Calculations on Sc4SrO6 (Cmcm, orthorhombic) with r²SCAN yield an absorption cross section per unit volume of a small sphere in water from 400 to 700 nm of 21 μm²/μm³ and an absorption cross section per unit volume of a small sphere in water from 700 to 1350 nm of 29 μm²/μm³.
Calculations on WSr3N3 (Cmcm, orthorhombic) with r²SCAN yield a cell volume per atom of 20 Å³/atom.
With r²SCAN, we obtain for Mn2MgSe3 (Immm, orthorhombic) a rigidity modulus of 42.6 GPa, an elastic modulus (E) of 106 GPa, a Poisson's coefficient ν of 0.25, a theoretical density of 5.09 g/cm^3, a B of 70.4 GPa and a universal anisotropy index A^U of 0.00.
Calculations on Al4Ag3 (C2/m, monoclinic) with r²SCAN yield an elastic constant C11 of 163 GPa, an elastic constant C12 of 77.2 GPa, an elastic constant C13 of 65.1 GPa, an elastic constant C22 of 138 GPa, an elastic constant C23 of 73.9 GPa and an elastic constant C33 of 172 GPa.
Calculations on PtLa2Sr (R-3m, rhombohedral) with r²SCAN yield a real part of the dielectric function at 633 nm of -6.5 and an imaginary relative permittivity (2nk) at 633 nm of 9.9.
Calculations on In2Mg3Ca4 (P-3m1, trigonal) with r²SCAN yield a calculated band gap of 0.0 eV.
Calculations on Pd5IrTi6 (Immm, orthorhombic) with r²SCAN yield a formation energy from the elements of -0.6 eV/atom.
Calculations on Pu2NpF8 (C2/m, monoclinic) with r²SCAN+U yield a local magnetic moment on Np of 3.51 μB and a local magnetic moment on Pu of 4.86 μB.
Calculations on Y2Ce2CI5 (C2/m, monoclinic) with r²SCAN+rVV10 yield an electric field gradient V_zz at Y of -2.68 ×10²¹ V/m², a η of the EFG at Y of 0.93, an electric field gradient V_zz at C of 0.28 ×10²¹ V/m² and a η of the EFG at C of 0.54.
With r²SCAN+rVV10, we obtain for PaCl5 (C2/c, monoclinic) a splitting of the top two valence bands of 0.00 eV.
Calculations on GaPd3O6 (Cmmm, orthorhombic) with r²SCAN yield a distance between the nearest palladium and oxygen atoms of 1.95 Å and a distance between the nearest gallium and oxygen atoms of 2.02 Å.
Calculations on CuPt2Pd5 (Immm, orthorhombic) with r²SCAN yield a density of states at the Fermi level of 1.54 per eV per atom.
With r²SCAN+rVV10, we obtain for AgLa2As (Cmcm, orthorhombic) an average Bader volume per La atom of 25.9 Å3, an average Bader volume per Ag atom of 34.5 Å3 and an average Bader volume per As atom of 33.2 Å3.
Calculations on AmRbFr2F6 (R-3m, rhombohedral) with r²SCAN yield a distance between the nearest americium and fluorine atoms of 2.27 Å, a distance between the nearest rubidium and fluorine atoms of 2.69 Å and a distance between the nearest francium and fluorine atoms of 3.23 Å.
Calculations on MnCu2Na2Te4 (C2/m, monoclinic) with HSE yield a calculated band gap of 0.0 eV.
With HSE, we obtain for YCo4Au3O12 (Im-3) a calculated smallest valence-to-conduction band separation at the same k-point of 2.83 eV and a calculated E_gap with SO coupling of 2.80 eV.